Y2Pt3AlSi4 (P-4m2) | r2SCAN | plasma energy ħω_p: 4.54 eV | rms Fermi velocity ⟨v_F²⟩^(1/2): 7.18 ×10⁵ m/s | resistivity–mean free path product (ρλ): 18.3 ×10⁻¹⁶ Ω m² | minimum plasma energy ħω_p: 2.90 eV | largest intraband plasma frequency: 5.17 eV | best-axis ρλ: 14.9 ×10⁻¹⁶ Ω m²
ZrFe4Rh (F-43m) | r2SCAN | plasma energy ħω_p: 3.23 eV | rms Fermi velocity ⟨v_F²⟩^(1/2): 2.72 ×10⁵ m/s | resistivity–mean free path product (ρλ): 15.2 ×10⁻¹⁶ Ω m² | spin polarization of the current: 21 %
CuAu8Ga2 (C2/m) | r2SCAN | plasma energy ħω_p: 5.88 eV | rms Fermi velocity ⟨v_F²⟩^(1/2): 9.61 ×10⁵ m/s | resistivity–mean free path product (ρλ): 14.4 ×10⁻¹⁶ Ω m² | minimum plasma energy ħω_p: 4.63 eV | largest intraband plasma frequency: 6.94 eV | best-axis ρλ: 10.6 ×10⁻¹⁶ Ω m²
La2NiAl (R3m) | r2SCAN | plasma energy ħω_p: 3.31 eV | rms Fermi velocity ⟨v_F²⟩^(1/2): 3.16 ×10⁵ m/s | resistivity–mean free path product (ρλ): 15.0 ×10⁻¹⁶ Ω m² | minimum plasma energy ħω_p: 3.24 eV | largest intraband plasma frequency: 3.46 eV | best-axis ρλ: 13.5 ×10⁻¹⁶ Ω m²
Zr4SbAsP2 (P-6m2) | r2SCAN | plasma energy ħω_p: 2.52 eV | rms Fermi velocity ⟨v_F²⟩^(1/2): 4.48 ×10⁵ m/s | resistivity–mean free path product (ρλ): 37.7 ×10⁻¹⁶ Ω m² | minimum plasma energy ħω_p: 1.83 eV | largest intraband plasma frequency: 2.80 eV | best-axis ρλ: 31.2 ×10⁻¹⁶ Ω m²
SrMg5In2 (Immm) | r2SCAN | plasma energy ħω_p: 4.42 eV | rms Fermi velocity ⟨v_F²⟩^(1/2): 7.48 ×10⁵ m/s | resistivity–mean free path product (ρλ): 19.8 ×10⁻¹⁶ Ω m² | minimum plasma energy ħω_p: 4.29 eV | largest intraband plasma frequency: 4.50 eV | best-axis ρλ: 19.3 ×10⁻¹⁶ Ω m²
MnRh5Ir2 (I4/mmm) | r2SCAN | plasma energy ħω_p: 5.52 eV | rms Fermi velocity ⟨v_F²⟩^(1/2): 4.28 ×10⁵ m/s | resistivity–mean free path product (ρλ): 7.50 ×10⁻¹⁶ Ω m² | minimum plasma energy ħω_p: 4.51 eV | largest intraband plasma frequency: 5.97 eV | best-axis ρλ: 6.59 ×10⁻¹⁶ Ω m²
CaNi2O4 (Cmcm) | r2SCAN+U | plasma energy ħω_p: 1.70 eV | rms Fermi velocity ⟨v_F²⟩^(1/2): 2.66 ×10⁵ m/s | resistivity–mean free path product (ρλ): 48.8 ×10⁻¹⁶ Ω m² | minimum plasma energy ħω_p: 1.05 eV | largest intraband plasma frequency: 2.32 eV | best-axis ρλ: 27.3 ×10⁻¹⁶ Ω m²